Calculations on interstitial O (charge -2; 1.4 Å into the amorphous SiO2 from the interface; nearest its centre are O at 0.0 Å, Si at 1.6 Å and Hf at 2.0 Å) in a stack of amorphous HfO$_{2}$ film on amorphous SiO$_{2}$ with PBEsol on HSE06 geometries (remark: atoms' shifts narrowly missed their lab check; one small model of the interface; includes a wider rearrangement of the stack; a lower structure may be missing) yield a change in initial-state O 1s binding energy caused by the defect at one atom 3.0 Å from its centre of -0.46 eV, a change in initial-state O 1s binding energy caused by the defect at one atom 3.2 Å from its centre of -0.17 eV, a change in initial-state Si 2p binding energy caused by the defect at one atom 3.3 Å from its centre of -0.53 eV, a change in initial-state O 1s binding energy caused by the defect at one atom 3.3 Å from its centre of -0.43 eV, a defect-induced O 1s BE shift without final-state effects (one atom 3.4 Å from the defect center, lower signed value of the 2 site types there) of -0.46 eV and an initial-state ΔBE(O 1s) due to the defect (single atom, higher ΔBE of 2 site types 3.4 Å from defect center) of -0.32 eV. With PBEsol, we obtain for the band of the wag of BH2 bonded to two Ge (one mode per cell) at the reacting site after the step B2H6(g) → BH3* + BH3(g) (at the two atoms of one dimer (bare Ge and bare Ge)) on otherwise hydrogen-saturated 2×1 germanium (001) surface (2.6 nm² cell) (remark: not checked against measurements; the product may have lower forms) a surface-normal component of the infrared intensity per cell of 0.6 km/mol. Calculations on adsorbed MoCl$_{4}$ reacting with adsorbed H to give adsorbed MoCl$_{3}$ plus adsorbed HCl on the Si-terminated (110) surface of Mo$_{3}$Si precovered with 14.8 H per nm² (1.35 nm² cell) with harmonic transition-state theory on rev-vdW-DF2 (remark: this method missed its lab check on clean surfaces' barriers; an adsorbed state may be short-lived; the layer rearranges into a higher form than its reference, and a lower one may exist; the barrier may be too low, as DFT didn't follow the whole path; only an estimate, as no saddle converged; may be too fast, as any rise to the separated fragments isn't counted) yield a log10 of the forward rate coefficient in s⁻¹ per surface site at 200 °C, for unit coverages of the reactants of -13.9, a log10 of the forward rate coefficient in s⁻¹ per surface site at 300 °C, for unit coverages of the reactants of -9.1 and a log10 of the forward rate coefficient in s⁻¹ per surface site at 400 °C, for unit coverages of the reactants of -5.7. Calculations on the (F$_{\mathrm{N}}$–Mn$_{\mathrm{Ga}}$) defect complex in wurtzite GaN [#186] (net spin 4 μB at charge 0 and 5 μB at charge -1) with r2SCAN (remark: one charge is never the lowest (negative U); may be a broken-symmetry spin state; it has rearranged away from the named sites; from an extrapolated curve; such values missed their lab check) yield a Franck–Condon shift d$_{FC}$ in charge state -1, from the geometry of charge state 0 of 0.93 eV and a Huang–Rhys factor for lattice relaxation after the charge-state change 0 → -1, evaluated in charge state -1 of 40. Calculations on the reaction of the silicon oxynitride model cluster Si(NHSiH$_{3}$)(OSiH$_{3}$)(OH)-OSiH$_{3}$ with HF in water to break the Si–O bond (3 further explicit waters, etchant at 1 mol/L, associative path) with LC-ωPBE-D3(BJ)/SMD//B3LYP-D4 (remark: this method missed its lab check) yield a Gibbs free energy of the reactant complex relative to the separated reactants at 25 °C of 20.1 kJ mol⁻¹. Calculations on MoSi$_{2}$ thermal ALD using MoF$_{6}$ first, Si$_{2}$Cl$_{6}$ second and H$_{2}$ third, on the Mo/Si-terminated tetragonal MoSi$_{2}$(110) substrate (doses: 10 Pa for 2 s then 100 Pa for 10 s then 100 Pa for 10 s, with 5 s purges) with a mean-field microkinetic model on r2SCAN+rVV10//rev-vdW-DF2 (worse than guessing on published processes) (remark: this model missed its lab check; some by-products' volatility is assumed; saturation is unsure, as dense layers rebuild the surface; self-limited growth; the amount may depend on the film's assumed reach) yield a net Mo atom uptake per ALD cycle at 300 °C of 0.54 atoms/nm², a net Si atom uptake per ALD cycle at 300 °C of 1.1 atoms/nm², a net Mo atom uptake per ALD cycle at 400 °C of 2.1 atoms/nm² and a net Si atom uptake per ALD cycle at 400 °C of 4.1 atoms/nm². With r2SCAN on HSE06 geometries, we obtain for the (Hf$_{\mathrm{Al}}$–v$_{\mathrm{N}}$) defect complex in w-AlN (charge -1, spin 1/2, about C1 symmetry, nucleus: Al with 3 N at 1.93 to 1.96 Å, 2.84 Å from the atom with the most spin) a ²⁷Al nuclear quadrupole coupling constant (NQCC) of -5.76 MHz and a Voronoi spin population of the atom of 0.147 electrons. With r2SCAN+rVV10, we obtain for the etch step (*O)SiF3 + H2O(g) → *OH + SiF3(OH)(g) (H2O breaking the last Si-O back bond; once the site has reacted with 2 HF) on amorphous SiO2 with 1.4 free OH per nm² (at the Si that starts bonded to F at 1.56, F at 1.57, F at 1.58 and O at 1.59 Å, whose 1.59 Å bond breaks, 1.45 nm² cell) (remark: one patch of a glass that a learned potential made; one site of one small amorphous model; the surface is metastable, as it has a lower form) a vacuum-aligned highest occupied level of the product slab, free of gaseous products of -7.81 eV, a vacuum-aligned lowest unoccupied level of the product slab, free of gaseous products of -2.18 eV and a Δμ$_{⊥}$ per cell (outward positive, post-step minus pre-step surface, any gas product gone) of 0.11 e Å. Calculations on interstitial O in amorphous In-Zn oxide (In:Zn = 5:1) (at a site where it rests at charge 0 as a peroxide ion, with O bonded to In at 2.19 Å, In at 2.20 Å, In at 2.64 Å, and O bonded to In at 2.13 Å, In at 2.29 Å) with HSE06 (remark: a learned potential made the glass; not checked against measurements, and a related check on crystals missed; a single hole may be bound too weakly; one site in one model; includes a lasting rearrangement of the glass; a lower form of another sort isn't counted) yield a (1−/0) CTL below the CBM of 0.10 eV and an acceptor ionization energy (1−/0) of 1.81 eV. With RPBE//rev-vdW-DF2, we obtain for H$_{2}$O* + Cl* → HCl* + OH* over Al/Cu-terminated η2-CuAl(001), axes labelled so that b < c < a (remark: a lower minimum lies just before the saddle) a barrier height from the separately adsorbed reactants of 0.94 eV. Calculations on a regular Si-O bond near the interface of SiO$_{2}$-covered polar 4H-SiC faces (model 3) (0.2 Å into the amorphous SiO2 from interface 1, the Si face, (0001), of 4H-SiC against SiO2, total charge 0, reaction: Si-O + HF → Si-F + H-O) with r2SCAN+rVV10 (remark: one path at one site in one model; not checked against measurements) yield an energy barrier from the initial state to the transition state of 0.74 eV, a reverse activation energy of 1.56 eV and a ΔE = E$_{final}$ − E$_{initial}$ of -0.82 eV. Calculations on an O atom (bonded to 1 In, 1 Ga and 2 Zn; 2.59 Å from the defect) at an O vacancy with one H 3.8 Å away (charge -1; as H on metal; the missing O was bonded to 1 Ga and 2 Zn; the metals nearest to the vacant site are In at 1.6 Å, In at 1.8 Å, Zn at 1.9 Å, Zn at 3.5 Å and In at 3.6 Å) in non-crystalline In–Ga–Zn oxide with [In]:[Ga]:[Zn] = 5:1:3 with r2SCAN (remark: such values missed their lab check; a learned potential made the glass; it may ionize in a larger cell; metals trap two of the electrons, and in HSE06 such forms are almost never as stable as charge +1) yield a C_Q (e²qQ/h) of ¹⁷O of -2.02 MHz and an electric-field-gradient (EFG) asymmetry η of 0.57. With r2SCAN+rVV10, we obtain for a gain peak (mostly the Mo-O stretch of O bonded to Mo) in the infrared difference spectrum (after less before, reacting groups only, field normal to the surface, 20 cm-1 line width) of the step MoO2Cl2 → MoO2Cl* + Cl* on clean rutile TiO$_{2}$(110) (1.1 nm² cell) (remark: not checked against measurements; the product may have lower forms) a gain in integrated IR intensity per cell, taken as that of one line of matching height of 78 km/mol. With HSE06, we obtain for the (F$_{\mathrm{O}}$–F$_{\mathrm{O}}$) defect complex in alpha-Al$_{2}$O$_{3}$ [#167] (charge +1, spin 1/2, about C2 symmetry, nucleus: O with 4 Al at 1.85 to 2.00 Å, 3.64 Å from the atom with the most spin) (remark: this charge is never the stable one) an isotropic hyperfine parameter a for ¹⁷O of -13.2 MHz, a uniaxial hyperfine constant b of the oxygen-17 nucleus (A∥ = a + 2b) of -1.26 MHz, a ¹⁷O quadrupole coupling constant of 2.63 MHz, an EFG asymmetry (V$_{xx}$ − V$_{yy}$)/V$_{zz}$ of 0.55, a Voronoi spin population of the atom of 0.013 electrons and a PAW-sphere s spin population of the atom of 0.001 electrons. Calculations on an O atom (bonded to 2 Ga and 2 Zn; 3.10 Å from the defect) at an O vacancy (charge 0; the missing O was bonded to 2 In and 1 Ga; nearest metals In at 1.4 Å, In at 2.3 Å, Ga at 2.4 Å, In at 3.1 Å and Zn at 3.2 Å) in a-InGaZnO$_{4}$ obtained at a quenching rate of 3 K ps⁻¹ with HSE06 on r2SCAN geometries (remark: such values missed their lab check; a learned potential made the glass) yield a C_Q (e²qQ/h) of ¹⁷O of 2.67 MHz. With r2SCAN, we obtain for a Ga atom (bonded to 4 O; 3.76 Å from the defect) at an O vacancy holding one H (charge -1; as H on metal; the missing O was bonded to 2 In and 2 Ga; nearest metals Ga at 1.6 Å, In at 2.1 Å, Ga at 2.2 Å, In at 2.8 Å and Zn at 3.4 Å) in non-crystalline In–Ga–Zn oxide with [In]:[Ga]:[Zn] = 3:2:1 (remark: such values missed their lab check; a learned potential made the glass; it may ionize in a larger cell; metals trap two of the electrons, and in HSE06 such forms are almost never as stable as charge +1) a NQCC C_Q for Ga-71 of 16.3 MHz and an electric-field-gradient (EFG) asymmetry η of 0.41. With r2SCAN+rVV10 with PBEsol's Born charges and ε∞, we obtain for (Sc, Sb) co-doped anatase TiO$_{2}$ (1 Sc_Ti + 1 Sb_Ti in 16 f.u.) (lowest arrangement found, stress-free, space group Pm, the ideal anatase cell's axes a ≤ b, single domain at 0 K and fixed strain) (remark: this method missed its lab check) a secant permittivity along a between ±1 MV/cm of 61.2, a field-induced polarization along a at 1 MV/cm of 5.33 μC/cm2 and an energy-storage density W at E = 1 MV/cm (E ∥ a) of 2.54 J/cm³. Calculations on Al(N(CH$_{3}$)$_{2}$)F$_{2}$ adsorbed on the aluminum-terminated (110) face of D0₂₃-type ZrAl$_{3}$ with optB88-vdW//rev-vdW-DF2 (remark: the same calculation in rev-vdW-DF2 missed its lab check) yield a surface binding energy of the adsorbate, E$_{b}$ (negative if bound) of -2.69 eV and a formation energy (reference states: Al(s), CH$_{4}$(g), NH$_{3}$(g), HF(g), H$_{2}$(g)) of -4.02 eV. Calculations on solid Gd(thd)3(C7H10N2) (C7H10N2 has SMILES CN(C)c1ccncc1) (molecular crystal, space group P21, 2 formula units per primitive cell, hypothetical packing copied from the Tb analogue) with r2SCAN-D4//rev-vdW-DF2 (remark: the same calculation in rev-vdW-DF2 missed its lab check on differences between like compounds) yield a magnitude of the static lattice energy (vibrations neglected) of 188.7 kJ mol⁻¹, a molar enthalpy of sublimation at T = 298 K, taken as the electronic sublimation energy minus 2RT of 183.7 kJ mol⁻¹ and a change in D4 dispersion energy on sublimation (static, gas minus crystal) of 143.1 kJ mol⁻¹. With B3LYP-D4/C-PCM, we obtain for the third transition state (TS3) in the aqueous cleavage of the Si-Si bond of SiH(SiH$_{3}$)$_{2}$-SiH$_{3}$, a cluster model of silicon, by OH⁻ (4 further explicit waters, etchant at 1 mol/L, associative path; at this point: H transfer) an interatomic distance r(Si-Si) for the bond to the departing group of 4.062 angstrom and an absolute value of the imaginary frequency of 812 cm⁻¹. With PBEsol, we obtain for As substituting for Si at the coincidence interface of tetragonal MoSi2(110) with bcc Ta(110) (one solute atom per 1.06 nm², matched at 3:7 surface cells, rotated by 24.7°, Ta strained by 1.4% and -3.1%) (remark: not checked against measurements; an idealized interface, with no sites tried inside the Ta) an E$_{seg}$ at the most stable segregation site, relative to a substitutional site in bulk MoSi$_{2}$ (negative if bound) of -0.41 eV. Calculations on an O atom (in C12H9Co2O6; bonded to C; one of 3 alike) of reacted dicobalt hexacarbonyl tert-butylacetylene (split into C12H9Co2O6 (on N and Si) and H (on N)) on bare β-Si3N4(0001) (coverage 0.67 per nm²) with r2SCAN+rVV10 (remark: the surface is metastable, as it has a lower form; other products may be lower) yield an interatomic distance between bonded O and C atoms of 1.14 angstrom and a vertical distance above the highest heavy atom of the adsorbate-free surface of 4.6 angstrom. With r2SCAN+rVV10, we obtain for the reaction Si-H* + Si(NMe2)4 → Si-Si(NMe2)3* + HNMe2 (ligand exchange on a hydrogen-ended surface) on (2×1) dimer reconstruction of silicon (100) bearing one chemisorbed hydrogen atom on each dimer atom (1.18 nm² cell) (remark: the saddle covers only part of the step) a ΔE$_{ZPE}$ for the forward barrier from the adsorbed state of 0.10 eV and a zero-point energy correction to the transition-state energy relative to the separated reactants of 0.11 eV. Calculations on the sublimation 1/3 Cu3(C9H15N2)3(s) → CuC9H15N2(g) (C9H15N2 has SMILES CC(C)c1cc(C(C)C)[n-]n1) (molecular crystal, space group P21/c, 4 formula units per primitive cell) with r2SCAN+rVV10//rev-vdW-DF2 (remark: the same calculation in rev-vdW-DF2 missed its lab check on differences between like compounds) yield a magnitude of the static lattice energy (vibrations neglected) of 377.5 kJ mol⁻¹ and a molar enthalpy of sublimation at T = 298 K, taken as the electronic sublimation energy minus 2RT of 372.5 kJ mol⁻¹.